1. low-cristobalite SiO2(101) covered with NH2 at an areal density of 4.9 nm⁻², O atom (bonded to N of the surface) of reacted O3 (split into H2NO (with NH2 from the slab, with no bond to the surface) and O2 (on Si)), surface coverage 0.61 nm⁻²: r2SCAN ΔSCF on r2SCAN+rVV10 geometries (remark: its lab check passed, but had no case like this; one of several forms of this termination; the surface is metastable, as it has a lower form; other products may be lower; less sure, as electrons probably drifted into a level that the hole pulls down) core-level O 1s binding energy (from the vacuum level of the adsorbate-free surface, calibrated to one measured line) 537.65 eV, core-level O 1s binding-energy shift (relative to the substrate's own line) 1.30 eV, final-state (screening) part of the O 1s shift (relative to the substrate's own line) -0.97 eV
2. a-InGaZnO4 (cooling rate 3 K/ps), O atom (bonded to 1 In and 2 Ga; to 2 In and 2 Ga without the defect; 3.31 Å from the defect) at an O vacancy (charge +2; the missing O was bonded to 3 Ga; nearest metals Ga at 1.6 Å, Ga at 2.1 Å, Ga at 2.7 Å, Ga at 2.7 Å and In at 3.2 Å): HSE06 on r2SCAN geometries (remark: such values missed their lab check; a learned potential made the glass; includes a lasting rearrangement of the glass) quadrupole coupling C_Q of ¹⁷O 3.64 MHz
3. Ge-O bond breaking by acid hydrolysis (H3O⁺, aqueous) in the Ge(OH)3-OGe(OH)3 cluster model of GeO2, no further explicit waters, etchant at 1 mol/L, associative path: PBE0-D3(BJ)/SMD//B3LYP-D4 (remark: this method missed its lab check; with so few waters the separated reactants lie too high, so the etchant seems too reactive) Gibbs energy of the reactant complex relative to the separated reactants (25 °C) -30.1 kJ/mol, Gibbs energy of the first transition state relative to the separated reactants (Ge-O forms and H transfer, 25 °C) 36.2 kJ/mol, Gibbs energy of the intermediate relative to the separated reactants (adduct, 25 °C) -0.6 kJ/mol, Gibbs energy of the second transition state relative to the separated reactants (Ge-O breaks, 25 °C) 29.9 kJ/mol, Gibbs energy of the product complex relative to the separated reactants (25 °C) 1.3 kJ/mol
4. Si(100)-(2×1), with one H on each dimer atom, etch step (*Si)2(*SiH)SiH + H2O(g) + H2O(g) → (*Si)2SiH(OH) + *SiH2 + H2O(g) (H2O breaking the Si-Si dimer bond, with a second H2O as the proton's relay), 1.18 nm² cell: ωB97M-V//r2SCAN+rVV10 with a CCSD(T) cluster correction (remark: r2SCAN+rVV10 missed its lab check on barriers) activation barrier (from the adsorbed state) 1.52 eV, overall barrier (largest rise from any state to a later one, desorption included) 1.52 eV
5. CCHCHC adsorbed on the Al/Ru termination of RuAl(110): rev-vdW-DF2 shortest bond from adsorbate C to surface Ru 1.98 Å, shortest bond from adsorbate C to surface Al 2.15 Å, longest C-C bond length within the adsorbate 1.44 Å, C-H bond length within the adsorbate 1.09 Å
6. tetragonal SrTiO3 (space group I4/mcm), Cu on Ti's site, net spin 2 μB at charge -1 and 1 μB at charge -2: HISS + one-dimensional multiphonon theory with HSE06 coupling (remark: the carrier changes its orbital on the way; depends on the cell's size; may include a distortion of the host itself; other routes probably dominate; such values missed their lab check badly, and real capture can be far faster) direct multiphonon capture cross-section at 300 K (hole capture at charge -2) 3.6e-15 cm²
7. amorphous In-Zn oxide (In:Zn = 1:1), O atom (bonded to 2 In and 1 Zn at 1.99 to 2.14 Å), defect-free, quenched sample 5: LAK on r2SCAN geometries (remark: such values missed their lab check; a learned potential made the glass) quadrupole coupling C_Q of ¹⁷O 4.57 MHz
8. m-zirconium(IV) oxide, pair made of an O interstitial and Ti incorporated on the Zr sublattice, lowest-energy configuration for each charge state: HSE06 (remark: not checked against measurements) transition level above valence band (+1/0) 1.29 eV, pressure coefficient of the transition level's height above the valence band (+1/0) -1 meV/GPa, pressure coefficient of the transition level's depth below the conduction band (+1/0) -2 meV/GPa
9. a-In-Zn-O (cation ratio In:Zn = 5:1), O atom (bonded to 4 In; 2.44 Å from the defect) at an O vacancy holding two H (charge 0; as two H on metals; the missing O was bonded to 3 In; nearest metals In at 2.0 Å, In at 2.3 Å, In at 2.5 Å, Zn at 2.9 Å and In at 3.4 Å): r²SCAN (remark: not checked against measurements; a learned potential made the glass; with the core hole its sign may differ) initial-state O 1s binding-energy shift (relative to its element's mean in the defect-free film) 0.37 eV, initial-state O 1s binding-energy shift (relative to the same atom without the defect) -0.10 eV
10. hydrogen-passivated silicon (110) surface outside the reaction site, reaction CH3* + H* → CH4(g) (recombinative desorption) at two top atoms that face each other across a trough (Ge-CH3 and Ge-H), surface supercell of 1.25 nm²: HSE06-D3(BJ)//r2SCAN+rVV10 (remark: not checked against measurements; a state with two lone dangling bonds may have a lower, spin-polarized form) reaction energy (to the separated products) 1.37 eV, reaction energy (to the adsorbed products, before desorption) 1.24 eV, desorption energy of the gaseous product 0.13 eV
11. reaction ZrCpCl2* + Al(CH3)2Cl2* → Zr(CH3)CpCl2* + Al(CH3)Cl2* on Al-terminated D023-ZrAl3(110): RPBE//rev-vdW-DF2 (remark: this method puts whole depositions too far uphill) reaction energy (each species adsorbed separately) 0.46 eV
12. the reaction ZrBr4(g) + 2 Si2H6(g) → ZrSi2(s) + 2 SiBr2(g) + 6 H2(g): RPBE//rev-vdW-DF2 (remark: this method missed its lab check, putting depositions too far uphill) electronic reaction energy 3.13 eV, reaction free energy with each gas at 1 bar (200 °C) 0.18 eV, reaction free energy with each gas at 1 bar (300 °C) -0.37 eV, reaction free energy with each gas at 1 bar (400 °C) -0.92 eV
13. a-In-Ga-O (cation ratio In:Ga = 1:2), Ga atom (bonded to 5 O; 2.39 Å from the defect) at interstitial H (charge +1; as a hydroxyl; nearest metals Ga at 2.4 Å, In at 2.6 Å, In at 2.7 Å, In at 2.9 Å and Ga at 3.1 Å): r²SCAN (remark: such values missed their lab check; a learned potential made the glass) quadrupole coupling C_Q of ⁷¹Ga -15.7 MHz, field-gradient asymmetry η 0.66
14. β-Si3N4(0001) surface terminated with 6.0 NH2 and 6.0 NH per nm², band of the rock of NH2 bonded to Si (mixed with the Si-N stretch of NH2 bonded to Si; one mode per cell) at the reacting site after the step N-MoCl4* + NH3 → N-MoCl3(NH2)* + HCl (earlier: MoCl5 binds at N-H and loses Cl as HCl; one surface proton had also moved), simulation cell of 1.5 nm²: r2SCAN+rVV10 (remark: the product may have lower forms) share of the named motion in the band 47 %
15. C (space group Fd-3m), B on C's site next to Mg on C's site, charge -1, atom: Mg with 12 C at 1.86 to 2.58 Å and 1 B at 1.90 Å, part of the defect: PBEsol ΔSCF on r2SCAN geometries (remark: such values missed their lab check, which had only other elements; one k-point can split like atoms by about 0.3 eV; the frozen core may make Mg's shifts 10 to 20% too large) core-level Mg 2p binding-energy shift (relative to Mg on C's site at charge -2) 2.38 eV
16. H out-diffusion at the Ni-terminated δ-Ni2Si(100) surface, axes b < a < c, the most weakly bound atom of an adsorbed layer of 9.6 H atoms/nm² (5 per cell), with the others left on the surface, from its most stable site up to 2.15 Å deep to that on the surface, no tunneling: rev-vdW-DF2 + harmonic transition-state theory (remark: not checked against measurements) log10 of the rate constant in s⁻¹ (200 °C) 8.6, log10 of the rate constant in s⁻¹ (300 °C) 9.4, log10 of the rate constant in s⁻¹ (400 °C) 9.9
17. InAs (F-43m) with a substitutional chlorine concentration of 1.1×10²¹ cm⁻³ (6.25% of the arsenic sublattice), periodic array of neutral dopants, at the undoped r2SCAN+rVV10 lattice, site symmetry mm2, no spin-orbit coupling: TASK on r2SCAN geometries (remark: not checked against measurements; the host is distorted throughout the cell) shift of the valence band edge on doping (aligned at the host's cores) -0.120 eV, spectral weight kept by the valence band edge 79 %, share of the valence band edge on Cl 1.1 %
18. RhCl3 + (CH3)3CNH2 → Rh((CH3)3CNH)Cl2 + HCl (protonolysis, gas phase): r2SCAN-D4//ωB97X-D3(BJ) (remark: the same calculation in ωB97M-V missed its lab check on transition metals' reaction enthalpies; a ground state's spin is unsure) reaction enthalpy at 298 K -38.8 kJ/mol
19. amorphous In-Ga-Zn oxide (In:Ga:Zn = 3:2:1), O atom (neighbours Ga at 1.82 Å (which has 4 O), In at 2.13 Å (6 O), In at 2.19 Å (6 O); 3.36 Å from the defect) at an O vacancy (charge +2; the missing O was bonded to 1 In and 2 Ga; nearest metals In at 2.3 Å, Ga at 2.3 Å, Ga at 2.4 Å, In at 2.9 Å and In at 3.4 Å), 1 eV broadening, energy scale calibrated to ZnO's measured peak: LAK with a full core hole on r2SCAN geometries (remark: such values missed their lab check; a learned potential made the glass; includes a lasting rearrangement of the glass) onset of the O K-edge absorption (where the cross-section reaches 0.25 Mb) 531.85 eV, centroid of the O K-edge absorption (over 528 to 548 eV) 538.10 eV, peak energy of the O K-edge absorption (1st of 5 peaks) 533.8 eV, peak energy of the O K-edge absorption (2nd of 5 peaks) 536.4 eV, peak energy of the O K-edge absorption (3rd of 5 peaks) 538.4 eV, peak energy of the O K-edge absorption (4th of 5 peaks) 541.7 eV
20. gaseous Me2S2, name: dimethyl disulfide: G0W0@ωB97X-D3(BJ)//ωB97X-D3(BJ) binding energy of occupied level 7 (counted from the highest, with levels of like energy grouped) 15.2 eV, binding energy of occupied level 8 (counted from the highest, with levels of like energy grouped) 15.6 eV, binding energy of occupied level 9 (counted from the highest, with levels of like energy grouped) 19.0 eV
21. O_i near the Al2O3/GaN(0001) interface, 0.0 Å into the GaN from interface 2, the N face, (000-1), of GaN against Al2O3, bonded to 3 Ga at charge +2, bonded to 3 Al at charge -2, Fermi level at the VBM of GaN, against O2 molecules: r²SCAN (remark: one site in one model; not checked against measurements) formation energy (charge 0) 0.69 eV
22. a-In-Ga-O (cation ratio In:Ga = 1:1), In atom (bonded to 6 O; to 7 O without the defect; 2.05 Å from the defect) at an O vacancy (charge +2; the missing O was bonded to 3 In and 1 Ga; nearest metals In at 2.0 Å, In at 2.1 Å, Ga at 2.3 Å, In at 2.5 Å and Ga at 3.3 Å): r²SCAN (remark: not checked against measurements; a learned potential made the glass; without the cell's charged background, about 0.2 eV higher per unit of positive charge; with the core hole its sign may differ) initial-state In 1s binding-energy shift (relative to its element's mean in the defect-free film) 0.04 eV, initial-state In 1s binding-energy shift (relative to the same atom without the defect) 0.25 eV
23. wurtzite Al0.67Sc0.33N with As on 4.17% of the anion sites, stress-free, one quasi-random Al32Sc16N46As2 cell: HSE06 on r2SCAN+rVV10 geometries (remark: this method missed its lab check) calculated band gap (counting any defect levels) 3.18 eV
24. gas-phase proton-transfer reaction Mo(OH)2Cl3 + H2O → Mo(OH)3Cl2 + HCl: transition-state theory with Eckart tunneling on ωB97M-V//ωB97X-D3(BJ) (remark: this method missed its lab check on rates) log10 of the rate constant in cm³ molecule⁻¹ s⁻¹ (100 °C, high-pressure limit) -15.8, log10 of the rate constant in cm³ molecule⁻¹ s⁻¹ (200 °C, high-pressure limit) -15.5, log10 of the rate constant in cm³ molecule⁻¹ s⁻¹ (300 °C, high-pressure limit) -15.2, log10 of the rate constant in cm³ molecule⁻¹ s⁻¹ (400 °C, high-pressure limit) -14.9
25. Cu diffusion along the coincidence interface of Al(111) with Ti-terminated TiN(111), matched at 13:12 surface cells, rotated by 16.1°, TiN strained by -1.7% and -1.7%: r²SCAN (remark: this method missed its lab check; an idealized interface) segregation energy from its most stable site in bulk Al (negative if bound) -0.17 eV
26. a bilayer of α-In2Se3-type Ga2Te3 (fourfold side down) sliding from AbBcA BcCaB to AbBcA CaAbC stacking, sites lettered from the bottom, anions in capitals: rev-vdW-DF2 (remark: not checked against measurements; a layer's own planes slip at some shifts, so it may keep its form only by symmetry) lattice constant (fixed at the lone layer's) 4.119 Å
27. interfacial Ag in the Mo(110)/N-TiN(111) coincidence interface (N-terminated TiN), 1 solute per 0.98 nm², 14:13 surface unit cell match, twist angle 0.8°, TiN strain 0.2% and -2.7%: r²SCAN (remark: not checked against measurements; an idealized interface, with no sites tried inside the TiN) segregation energy from a substitutional site in bulk Mo (negative if bound) (most stable site) -0.54 eV
28. hydroxylated monoclinic HfO2(-111) surface (2.3 terminal OH/nm², 2.3 bridging OH/nm²), N atom (bonded to 2 C and Si, and to Hf of the surface; one of 2 alike) of intact adsorbed SiH2(NEt2)2, surface coverage 0.57 nm⁻²: HSE06 ΔSCF on r2SCAN+rVV10 geometries (remark: not checked against measurements) core-level N 1s binding-energy shift (relative to N bonded to 2 C and Si in gaseous SiH2(NEt2)2) -0.68 eV
29. Pt(C2H5)Cl(CO)2···Al(C2H5)2Cl product complex formed by gas-phase ligand exchange between PtCl2(CO)2 and Al(C2H5)3, spin multiplicity 1: ωB97M-V//ωB97X-D3(BJ) (remark: not checked against measurements) enthalpy at 298 K relative to the separated reactants -206.6 kJ/mol
30. vitreous Ga2O3, reaction Ga-O + H2 → Ga-H + H-O of one molecule with one Ga-O bond, at one 1.78 Å bond picked for a low transition state and for a low product, with the attacked Ga bonded to 4 O, and the leaving O to 2 Ga at an angle of 140° to the bond, in the product: r2SCAN+rVV10 (remark: a learned potential made the glass; other bonds change too; reducing the cations instead may be far more favourable; the attacked bond doesn't fully break) Bader charge of the attacked Ga 1.73 e, Bader charge of the leaving O -1.30 e, Bader charge of the molecule's attacking H -0.36 e, Bader charge of the transferred H 0.63 e
31. N on Si's site near the interface of pseudomorphic Si0.75Ge0.25 on Si(001), depth 0.3 Å in Si (interface 1), site coordinated by 4 Si: TASK (remark: one site in one model; one charge is only metastable; the same calculation in HSE06 missed its lab check) transition level above valence band of Si0.75Ge0.25 (+1/0) -0.14 eV
32. vitreous Na2Si2O5, one Ar atom, min.-energy site, 1 cell, d(center–nearest atom) = 3.01 Å in pristine glass, min. contact d(Ar···Na) = 3.04 Å: PBE0-D3(BJ) on r2SCAN+rVV10 geometries (remark: not checked against measurements; a learned potential made the glass) solution energy (from the free gas, negative if bound) -0.24 eV